Simulation summary

uncovered (0001) face of cobalt, Ru atom (bonded to 7 C, and to Co of the surface) of intact adsorbed tricarbonyl(1,3-cyclohexadiene)ruthenium, at a coverage of 1.19/nm²
functional: r2SCAN ΔSCF on r2SCAN+rVV10 geometries
remark: its lab check passed, but had no case like this; its calibration, in a metal, may not carry over; less sure for a transition metal in a compound
BE(Ru 3d5/2) relative to the Fermi edge with single-line experimental calibration: 280.49 eV

a-SiO₂ with 4.1 OH/nm², reaction O-H* + SiH2(NEt2)2 → O-SiH2(NEt2)* + HNEt2 (first ligand exchange), 1.45 nm² supercell
functional: HSE06-D3(BJ)//r2SCAN+rVV10
remark: r2SCAN+rVV10 missed its lab check on barriers; a higher saddle may lie on the way; one patch of a glass that a learned potential made
activation energy (largest minimum-to-saddle rise): 0.27 eV